- SrAl2 (space group P6/mmm): DFT (PBEsol) lowest ω<sub>opt</sub>(Γ) (< 0 if imaginary) 156.4 1/cm
- rhombohedral Y<sub>6</sub>WO<sub>12</sub> (space group R-3), (11-20) biaxial strain, ε = +3%: optB88-vdW calculated E<sub>g</sub> (direct) 3.253 eV
- Zn3BiI3 (space group Pm): DFT (PBEsol) (remark: without LO-TO splitting) maximum zone-center phonon frequency (no LO-TO splitting) 213 1/cm
- CV2 (space group P-3m1), +3.6% shear strain between [0001] and [1-100]: MS0 DOS within ~0.2 eV of E<sub>F</sub> 0.429 states/eV per atom, mean magnitude of the group velocity on the Fermi surface 2.449 10⁵ m/s, strain energy per atom 4.369 meV/atom, shearing stress 1.343 GPa
- orthorhombic ordered Cd<sub>0.25</sub>Hg<sub>0.25</sub>Zn<sub>0.5</sub>Te (space group Amm2): DFT (PBEsol) volume per atom 31 Å^3/atom
- tetragonal ordered AuGa<sub>0.25</sub>Al<sub>0.75</sub> (space group P4/mmm), using the Rh<sub>4</sub>GaAl<sub>3</sub> cell parameters: SCAN DOS within ~0.2 eV of E<sub>F</sub> 0.270 states/eV per atom
- La3Y2LuSb3As3 (space group Cm): mBEEF calculated E<sub>gap</sub> 0.0 eV
- monoclinic Sr<sub>2</sub>AuBiO<sub>6</sub> (space group C2/m): MACE-MPA-0+D3(BJ) (machine-learned potential) formation energy from the elements -1.8 eV/atom
- monoclinic Cd<sub>3</sub>In<sub>2</sub>GaP<sub>3</sub>Se<sub>3</sub> (space group Cm): PET-OMat-S (machine-learned potential) lowest ω<sub>opt</sub>(Γ) (< 0 if imaginary) 44.08 1/cm
- monoclinic ordered Mg<sub>0.25</sub>Zn<sub>0.75</sub>S (space group C2/m): DFT (PBEsol) formation energy from the elements -0.8 eV/atom
- rhombohedral Sc<sub>2</sub>PbS<sub>4</sub> (space group R-3m): DFT (LDA) (remark: without LO-TO splitting) maximum zone-center phonon frequency (no LO-TO splitting) 319 1/cm
- orthorhombic Cu<sub>2</sub>CdSiSe<sub>2</sub>Te<sub>2</sub> (space group Fmm2): PET-OMAD-S (machine-learned potential) bulk modulus 59 GPa
- tetragonal BaGaAlS<sub>4</sub> (space group P4/nbm): DFT (r2SCAN) (remark: without LO-TO splitting) maximum zone-center phonon frequency (no LO-TO splitting) 480 1/cm
- cubic Hf<sub>4</sub>O (space group Pm-3m): r2SCAN+rVV10 DOS within ~0.2 eV of E<sub>F</sub> 0.636 states/eV per atom
- NbPt2Ni (space group C2/m): r2SCAN+rVV10 DOS within ~0.4 eV of E<sub>F</sub> 0.914 states/eV per atom, spin polarisation of the electronic states near the Fermi level 26.24 %, maximum local spin moment 0.392 μ_B
- monoclinic CsVS<sub>2</sub> (space group C2/c), under uniaxial strain of -3% in the [010] direction, other dimensions fixed: DFT (PBEsol) nearest-neighbor distance averaged over all atoms 2.540 angstrom, d<sub>min</sub>(S–first shell) 2.219 angstrom, maximum first-shell S–neighbour separation r<sub>max</sub> 2.221 angstrom
- rhombohedral LiNi<sub>2</sub>IO<sub>6</sub> (space group R3): r2SCAN+rVV10 maximum local spin moment 1.646 μ_B
- monoclinic NbWSe<sub>4</sub> (space group P2/m): rVV10 formation energy from the elements -0.5 eV/atom
- tetragonal Co<sub>2</sub>ZrGe<sub>2</sub> (space group I4/mmm): DFT (PBEsol) lowest ω<sub>opt</sub>(Γ) (< 0 if imaginary) 143.6 1/cm
- Sr2ScRuO6 (space group Fm-3m, No. 225): MACE-MPA-0 (machine-learned potential) (remark: not the ground state; without LO-TO splitting) maximum zone-center phonon frequency (no LO-TO splitting) 779 1/cm
- rhombohedral Pb<sub>2</sub>SnBr<sub>6</sub> (space group R-3m), under an applied pressure of 2 GPa: r2SCAN+rVV10 calculated E<sub>g</sub> (direct) 2.350 eV
- tetragonal Ti<sub>2</sub>TaLi (space group P4/mmm): DFT (PBEsol) formation energy from the elements 0.2 eV/atom
- monoclinic Y<sub>3</sub>ScS<sub>6</sub> (space group Cm): rVV10 bulk modulus 39 GPa
- orthorhombic HfSi (space group Cmcm): vdW-DF3-opt2 DOS within ~0.2 eV of E<sub>F</sub> 0.259 states/eV per atom
- tetragonal Y<sub>3</sub>PdAg<sub>2</sub> (space group P4/mmm): r2SCAN+D3(BJ)-ATM formation energy from the elements -0.5 eV/atom
- tetragonal LaY<sub>4</sub>LiS<sub>8</sub> (space group I-4): DFT (PBEsol) CBM effective mass 0.53 m_0
- monoclinic Sb<sub>2</sub>AsS<sub>2</sub> (space group C2/m), under an applied pressure of 2 GPa: r2SCAN+D3(BJ) lowest ω<sub>opt</sub>(Γ) (< 0 if imaginary) 35.13 1/cm
- trigonal CaMg<sub>7</sub>O<sub>8</sub> (space group P3m1): DFT (r2SCAN) volume per atom 12 Å^3/atom
- tetragonal BaIn<sub>2</sub>Ga<sub>2</sub> (space group I4/mmm): OFR2 calculated E<sub>gap</sub> 0.0 eV
- monoclinic ordered W<sub>0.5</sub>Mo<sub>0.5</sub> (space group C2/m): hybrid DFT (HSE06) calculated E<sub>gap</sub> 0.0 eV
- FePtSi2 (space group P4/mmm): DFT (LDA) (remark: doubtful: it includes the strain energy of another functional's geometry) formation energy from the elements -0.3 eV/atom
- trigonal Ba<sub>3</sub>SrNb<sub>2</sub>O<sub>9</sub> (space group P-3m1), (0001) biaxial strain, ε = -2.4%: DFT (r2SCAN) lowest ω<sub>opt</sub>(Γ) (< 0 if imaginary) -73.74 1/cm, one-third of the trace of the high-frequency dielectric tensor 4.216, isotropically averaged refractive index n(λ → ∞) 2.053, signed birefringence (n<sub>ε</sub> − n<sub>ω</sub>) -0.082